compound, case, functional, partial charge on In from IAO population analysis [e], mean IAO partial charge per coordinated NO₃ [e], IAO group charge averaged over the water ligands [e], charge of the most positive hydrogen atom in the intrinsic atomic orbital basis [e]
[In(NO₃)₃(H₂O)₃] in water, "octahedral, singlet, ligand bound by 3 O; ligand, in any protonation state: nitrate", ωB97M-V/SMD//B3LYP-D4 with no outer waters, 1.62, -0.71, 0.16, 0.448